Task: estimate the LAK on r²SCAN geometries result for an In atom (bonded to 6 O at 2.02 to 2.30 Å) in amorphous InGaZnO4 (cooled at 270 K/ps) (defect-free, quenched sample 3) (remark: such values missed their lab check, which had only other elements; a learned potential made the glass; the sign means little, as η is near 1).
Answer: indium-115 quadrupolar coupling C_Q 283 MHz